First-principles data

PET-OMat-S+D3(BJ) (machine-learned potential) run on Ba3SrS6 in Imm2, #44 finished: bulk modulus K = 39 GPa
PBE+D3(BJ) run on MgBrI in P3m1, #156, atomically thin sheet, 2-layer finished: cleaving energy = 0.2 J/m²
LAK run on half-Heusler YAuPb, neutral Y_Pb center, supercell of 24 atoms (remark: doubtful) finished: electronic density of states near the Fermi level (within about 0.4 eV) = 0.239 states/eV per atom
PBE run on Al5P3As2 in R3m, #160, Sn_As center (site 1 of 2), 1 out of 8 finished: a-axis lattice constant = 3.961 angstrom, unit-cell parameter c = 48.97 angstrom, mean distance between the dopant and its 4 nearest neighbours = 2.613 angstrom, volumetric strain based on volume per atom = 1.340 %
PBEsol run on BiCuSeO in P4/nmm, #129, Co_Cu center, 1 out of 8 (remark: doubtful: the moment doesn't fit the electron count, so bands are partly filled on this k-mesh) finished: total spin magnetic moment of the cell = 2.196 μB, largest on-site spin moment = 1.650 μB
PBEsol run on Sn2Si3Ge5 in Cm, #8 finished: a-axis lattice constant = 7.057 angstrom, unit-cell parameter b = 20.31 angstrom, unit-cell parameter c = 4.065 angstrom
PBE run on Al4N3F3 in C2, #5, (100) face, 4.1 Å slab finished: surface energy γ = 1.8 J/m²
PBE run on W3MoO12 in Amm2, #38, F_O center (site 1 of 5), 1 out of 24 (remark: doubtful) finished: unit-cell parameter c = 7.958 angstrom, average distance from the dopant site to its nearest neighbor = 2.002 angstrom
PBE run on TiWO5 in Pmn2_1, #31, (100) face, 5.7 Å slab finished: computed minimum direct band gap = 2.507 eV
PBEsol run on CsNaK2Cl4 in Amm2, #38 finished: cell volume per atom = 32 Å³ per atom
PBE+D3 run on Sn4S7Se in Pm, neutral S vacancy (site 7 of 7), 24-atom cell, from the pure elements (remark: doubtful: it includes the strain energy of another functional's geometry) finished: defect formation energy = 1.5 eV
PBE run on NiSb2 in Pnnm, #58, (001) face, 7.8 Å slab finished: work function = 4.6 eV